First-principles data

DFT (r2SCAN) gives H_i in a-In-Y-O (In:Y = 5:1) (charge -1, with H bonded to In at 2.00 Å, In at 2.07 Å, and 2.51 Å from the nearest O) (remark: a learned potential made the glass; this method's wavenumbers just missed their lab check) a highest harmonic wavenumber of H of 1220 cm-1 and a Bader charge of H of -0.51 e.
HSE06 ΔSCF on r2SCAN geometries predicts that a pair made of zirconium incorporated on the aluminum sublattice and zirconium incorporated on the aluminum sublattice in α-Al2O3 (charge -2, atom: Al with 6 O at 1.72 to 2.07 Å, 3.3 Å from the defect) (remark: such values missed their lab check, which had only other elements) has a core-level Al 2p binding-energy shift (relative to the perfect crystal) of -1.22 eV.
ωB97M-V/SMD//B3LYP-D4 gives the rupture of the Si–Br bond of the post-halogen-etch silicon model cluster Si(SiH3)3–Br by HF(aq) (4 further explicit waters, etchant at 1 mol/L, associative path) (remark: this method missed its lab check) a Gibbs energy of the reactant complex relative to the separated reactants (25 °C) of 29.7 kJ/mol, a Gibbs energy of the intermediate relative to the separated reactants (adduct, 25 °C) of -7.0 kJ/mol and a Gibbs energy of the product complex relative to the separated reactants (25 °C) of -24.4 kJ/mol.
hybrid DFT (HSE06) gives scandium incorporated on the yttrium sublattice in cubic Y2O3 [Ia-3] (on the Y site with 6 O neighbours at a mean 2.28 Å, net spin 0 μB at charge 0 and 1 μB at charge -1) a mass-weighted displacement ΔQ between the charge states (0/-1) of 2.82 amu^½ Å and a largest displacement of an atom between the charge states (0/-1) of 0.13 Å.